With PBEsol, we obtain for BaTiSe3 [P3m1] a direction-averaged hole mass mh (harmonic mean) of 0.817 m₀, a GH of 20.22 GPa, a modulus of elasticity (Hill average) of 54.10 GPa, an elastic modulus C11 of 82.68 GPa and an elastic modulus C12 of 51.37 GPa.

Calculations on Be2Mg3Se2Te3 [R3m] (+1% biaxial strain in the (0001) plane) with SCAN+rVV10 yield a direction-averaged hole mass mh (harmonic mean) of 0.490 m₀, a strain-induced change in total energy of 1.397 meV per atom and a mean biaxial stress (tension positive) of 0.871 GPa.

Calculations on ordered Si0.5Sn0.5 [I-4] with PBEsol yield a direction-averaged hole mass mh (harmonic mean) of 0.102 m₀.

With SG4, we obtain for Y2SnGeO7 [Cm] (remark: doubtful) a direction-averaged hole mass mh (harmonic mean) of 2.353 m₀.